Simulation summary

Task: estimate the r2SCAN meta-GGA result for YAgS2 in Pnma.
Answer: formation energy per atom -1.57 eV atom⁻¹

Task: estimate the r2SCAN+rVV10 shifted to the HSE06 gap result for SrGdCuTeS<sub>2</sub> in Cmcm.
Answer: n (E ∥ a, λ = 589 nm) 2.80, RI at 589 nm (along b) 2.69 and RI at 589 nm (along c) 2.88

Task: estimate the r2SCAN meta-GGA result for Co<sub>2</sub>PdSe<sub>4</sub> in C2/m.
Answer: orbital-resolved DOS at E<sub>F</sub> for Co 3d (eV⁻¹ per Co atom) 0.58, orbital-resolved DOS at E<sub>F</sub> for Pd 4d (eV⁻¹ per Pd atom) 0.67 and orbital-resolved DOS at E<sub>F</sub> for Se 4p (eV⁻¹ per Se atom) 0.37

Task: estimate the r2SCAN meta-GGA result for CsCl-type SmCd.
Answer: orbital-resolved DOS at E<sub>F</sub> for Sm 5d (eV⁻¹ per Sm atom) 1.45 and orbital-resolved DOS at E<sub>F</sub> for Cd 4d (eV⁻¹ per Cd atom) 0.016